DFT results

Al₃GaSb₂As₂ (#35) by DFT-r2SCAN -> incompressibility 64 GPa
Ti2CrCo (Fm-3m) by DFT-PBEsol -> incompressibility 184 GPa